Calculated properties

NbNiSi$_4$ (space group F222), at 8 GPa
functional: SCAN
volume: 13.0 Å³ per atom

Ag2PbSiO4 (space group Pmmm)
functional: PBE+D3(BJ)
volume: 12.7 Å³ per atom

CGe$_3$Si (space group R3m), -2% uniaxial strain along [0001]
functional: DFT-PBEsol
volume: 17.6 Å³ per atom

β1-Ni$_3$Si
functional: DFT-PBE
mean Fermi velocity: 1.687 10⁵ m/s

ordered In$_{0.4}$Al$_{0.6}$As (space group R3m), -3% biaxial strain in the (0001) plane
functional: DFT-PBEsol
lattice constant a: 4.007 Å
lattice constant c: 51.53 Å
density: 4.764 g/cm³
mean distance to the nearest neighbour: 2.467 Å
shortest distance from As to its first shell of neighbours: 2.439 Å
longest distance from As to its first shell of neighbours: 2.621 Å

Al$_2$LaO$_6$Y (space group R32), -2.4% biaxial strain in the (0001) plane
functional: DFT-PBE
volume: 10.4 Å³ per atom

CZr (space group P6$_3$/mmc), at 15 GPa
functional: DFT-r2SCAN
lattice constant a: 3.304 Å
lattice constant c: 5.202 Å
density: 6.971 g/cm³
mean distance to the nearest neighbour: 2.309 Å
shortest distance from Zr to its first shell of neighbours: 2.309 Å
longest distance from Zr to its first shell of neighbours: 2.309 Å
experiment: CZr (cubic face-centered, Fm-3m) at ambient pressure: density 6.6 g/cm³

Co$_2$Ni$_2$RuSi$_{10}$ (space group I4mm), -0.75% biaxial strain in the (001) plane
functional: DFT-PBEsol
volume: 13.0 Å³ per atom

CoNi$_2$Pt$_3$Si$_3$ (space group I$\bar{4}$m2)
functional: DFT-r2SCAN
lattice constant a: 3.947 Å
lattice constant c: 16.64 Å
density: 10.84 g/cm³
mean distance to the nearest neighbour: 2.395 Å

Pb2TiSnO6 (space group I4mm), -1.5% biaxial strain in the (001) plane, other dimensions held
functional: DFT-PBEsol
energy relative to the unstrained cell: 7.381 meV/atom
mean in-plane stress, positive in tension: -5.998 GPa

Hf2TaMoSi4 (space group Pmm2)
functional: DFT-r2SCAN
remark: doubtful: it relaxed to a cell whose proportions differ from the given one's by over 8%
density of states within about 0.2 eV of the Fermi level: 0.437 states/eV per atom

Fe6CoPdNi2 (space group P4mm), -3% uniaxial strain along [100]
functional: PET-OMat-S (machine-learned potential)
energy relative to the unstrained cell: 4.029 meV/atom
uniaxial stress, positive in tension: -3.646 GPa